1. PbCd2STe2 [Imm2]: evGW0@r2SCAN calculated smallest valence-to-conduction band gap at the same k-point 1.927 eV
2. C$_4$H$_4$N$_8$ [P2$_1$/c, No. 14]: HSE06+D3 calculated smallest valence-to-conduction band gap at the same k-point 3.666 eV
3. O$_6$PbSn$_2$Ti [P4mm, No. 99]: HSE06 calculated smallest valence-to-conduction band gap at the same k-point 2.942 eV
4. Mo2SSe2Te [P3m1], +3% biaxial strain in the (0001) plane: rev-vdW-DF2 (remark: doubtful: the gap is so narrow that the bands may be crossed or inverted) calculated smallest valence-to-conduction band gap at the same k-point 0.422 eV
5. Pb5CdSeTe5 [P3m1], on the lattice of Pb5ZnSeTe5: TPSSh calculated smallest valence-to-conduction band gap at the same k-point 1.427 eV
6. Pb$_4$SSnTe$_4$ [I4/mmm, No. 139], uniaxial [001] strain of -2.4%, laterally clamped: GGA-PBEsol (remark: doubtful: the gap is so narrow that the bands may be crossed or inverted) calculated smallest valence-to-conduction band gap at the same k-point 0.143 eV
7. SnPbMg2Se2Te2 [P3m1]: TASK calculated smallest valence-to-conduction band gap at the same k-point 2.575 eV
8. Hf$_2$O$_8$SiTi [P2/m, No. 10], at p = 9 GPa: SCAN0 calculated smallest valence-to-conduction band gap at the same k-point 5.037 eV